Computed values

## GdInO3 in P6_3cm, no. 185
r²SCAN results
bulk over shear modulus: 2.50
longitudinal sound speed: 5.66 km/s
transverse sound speed: 2.89 km/s
mean sound speed: 3.24 km/s
Debye temperature: 396 K
minimum lattice thermal conductivity: 1.1 W/(m K)

## C2H7ClN4O4S in P-1, no. 2
r2SCAN+rVV10 results
bulk over shear modulus: 2.48
longitudinal sound speed: 3.83 km/s
transverse sound speed: 1.96 km/s
mean sound speed: 2.20 km/s
Debye temperature: 302 K
minimum lattice thermal conductivity: 0.92 W/(m K)

## PbUO4 in Pbcm, no. 57
r²SCAN results
bulk over shear modulus: 2.51
longitudinal sound speed: 3.77 km/s
transverse sound speed: 1.92 km/s
mean sound speed: 2.16 km/s
Debye temperature: 258 K
minimum lattice thermal conductivity: 0.69 W/(m K)

## LuBiO3 in R-3
r²SCAN results
bulk over shear modulus: 2.08
longitudinal sound speed: 4.01 km/s
transverse sound speed: 2.17 km/s
mean sound speed: 2.43 km/s
Debye temperature: 294 K
minimum lattice thermal conductivity: 0.77 W/(m K)

## NbCuSi in P4/nmm, no. 129
r²SCAN results
remark: metallic, and in good metals electrons carry most of the heat
bulk over shear modulus: 1.79
longitudinal sound speed: 6.80 km/s
transverse sound speed: 3.85 km/s
mean sound speed: 4.28 km/s
Debye temperature: 529 K
minimum lattice thermal conductivity: 1.4 W/(m K)

## ordered Sc2AgIn0.5Al0.5 in R-3m, no. 166
r²SCAN results
remark: metallic, and in good metals electrons carry most of the heat
bulk over shear modulus: 2.12
longitudinal sound speed: 5.00 km/s
transverse sound speed: 2.69 km/s
mean sound speed: 3.00 km/s
Debye temperature: 326 K
minimum lattice thermal conductivity: 0.77 W/(m K)

## GeSeS in Pmm2
r2SCAN+rVV10 results
bulk over shear modulus: 2.17
longitudinal sound speed: 3.41 km/s
transverse sound speed: 1.82 km/s
mean sound speed: 2.04 km/s
Debye temperature: 209 K
minimum lattice thermal conductivity: 0.47 W/(m K)

## MnAl2O4 in Imma
r2SCAN+U results
bulk over shear modulus: 1.95
longitudinal sound speed: 9.13 km/s
transverse sound speed: 5.03 km/s
mean sound speed: 5.61 km/s
Debye temperature: 779 K
minimum lattice thermal conductivity: 2.3 W/(m K)

## ThCo2Sn2 in P4/nmm, no. 129
r²SCAN results
remark: metallic, and in good metals electrons carry most of the heat
bulk over shear modulus: 2.67
longitudinal sound speed: 3.98 km/s
transverse sound speed: 1.99 km/s
mean sound speed: 2.23 km/s
Debye temperature: 245 K
minimum lattice thermal conductivity: 0.60 W/(m K)

## NbRhZn2 in F-43m, no. 216
r²SCAN results
remark: metallic, and in good metals electrons carry most of the heat
bulk over shear modulus: 4.81
longitudinal sound speed: 4.99 km/s
transverse sound speed: 2.01 km/s
mean sound speed: 2.28 km/s
Debye temperature: 277 K
minimum lattice thermal conductivity: 0.84 W/(m K)

## Sr2InSi2 in Cmmm, no. 65
r²SCAN results
remark: metallic, and in good metals electrons carry most of the heat
bulk over shear modulus: 1.42
longitudinal sound speed: 4.42 km/s
transverse sound speed: 2.67 km/s
mean sound speed: 2.95 km/s
Debye temperature: 291 K
minimum lattice thermal conductivity: 0.60 W/(m K)

## TaOF3 in Cmcm
r2SCAN+rVV10 results
bulk over shear modulus: 1.40
longitudinal sound speed: 4.78 km/s
transverse sound speed: 2.89 km/s
mean sound speed: 3.19 km/s
Debye temperature: 407 K
minimum lattice thermal conductivity: 1.1 W/(m K)

## Sc5Zn4In in P4/mmm, no. 123
r²SCAN results
remark: metallic, and in good metals electrons carry most of the heat
bulk over shear modulus: 1.71
longitudinal sound speed: 5.25 km/s
transverse sound speed: 3.01 km/s
mean sound speed: 3.35 km/s
Debye temperature: 372 K
minimum lattice thermal conductivity: 0.87 W/(m K)

## LiCoAsO4 in Pnma
r2SCAN+U results
bulk over shear modulus: 1.94
longitudinal sound speed: 5.95 km/s
transverse sound speed: 3.29 km/s
mean sound speed: 3.66 km/s
Debye temperature: 492 K
minimum lattice thermal conductivity: 1.4 W/(m K)

## La2CoCu3 in Pmm2, no. 25
r²SCAN results
remark: metallic, and in good metals electrons carry most of the heat
bulk over shear modulus: 6.10
longitudinal sound speed: 3.48 km/s
transverse sound speed: 1.28 km/s
mean sound speed: 1.45 km/s
Debye temperature: 158 K
minimum lattice thermal conductivity: 0.45 W/(m K)

## ordered Ca2Ge0.5Si0.5 in R-3m, no. 166
r²SCAN results
bulk over shear modulus: 1.42
longitudinal sound speed: 5.63 km/s
transverse sound speed: 3.39 km/s
mean sound speed: 3.75 km/s
Debye temperature: 357 K
minimum lattice thermal conductivity: 0.70 W/(m K)